Calculated properties

Crystal & System & Functional & Remark & HOMO energy referenced to vacuum at the atom-bearing face [eV] & Lowest unoccupied molecular orbital (LUMO) energy with respect to the vacuum on the atom's side of the sheet [eV] \\
\hline
isolated Cd atom on substrate-free 1H-MoSe₂ single layer with two side-by-side through-thickness Se divacancies & landing site, 77 atoms in the sheet supercell & r2SCAN+rVV10 & - & -5.18 & -4.47 \\
Ga adatom on a free-standing 1T-PtSe₂ monolayer with a nearest-neighbour Se divacancy across the layer, one vacancy in the top and one in the bottom face & landing site, 46 atoms in the sheet supercell & r2SCAN+rVV10 & - & -5.37 & -4.98 \\
one Ca atom on free-standing monolayer 1H-WSe2 with O in place of one Se of the upper face & where it lands from above, in a periodic sheet of 81 atoms & r2SCAN+rVV10 & the spin state depends on the k-mesh & -3.50 & -3.40 \\
single Bi atom on free-standing monolayer 1H-MoTe₂ with one Te of the top layer substituted by O & adatom arriving from the upper side, at its relaxed position, 63-atom periodic layer & r2SCAN+rVV10 & - & -5.09 & -4.00 \\